* free-standing (001) slab of polar orthorhombic (Pca21) Hf0.5Zr0.5O2 with 6 cation layers, [001] polar axis, layer-by-layer Hf/Zr ordering, HCl adsorption on both faces (2 per face per 26 Å²), faces assigned by as-cut polarity: PBEsol on r2SCAN+rVV10 geometries (remark: not checked against measurements; the film left that phase as it relaxed, and what it became depends on the search; sensitive to the arrangement of H) vacuum level of the positively polarized surface relative to the negatively polarized surface 0.00 eV
* free-standing (111) slab of polar orthorhombic (Pca21) HfO2 with 5 cation layers, 1 N on O sites at the positive face and as many added H⁺ at the negative face per 45 Å² cell, polar c axis: PBEsol on r2SCAN+rVV10 geometries (remark: not checked against measurements; sensitive to the arrangement of H) vacuum level of the positively polarized surface relative to the negatively polarized surface 0.38 eV
* a free-standing (001) film of 6 cation layers cut from polar orthorhombic (Pca21) ZrO2, polar axis c, with 3 H2O taken up on each face per 27 Å² cell, faces named by its polarization as cut: PBEsol on r2SCAN+rVV10 geometries (remark: not checked against measurements; the film left that phase as it relaxed, and what it became depends on the search; some molecules are loosely bound and turn easily; sensitive to the arrangement of H) vacuum level of the positively polarized surface relative to the negatively polarized surface 0.83 eV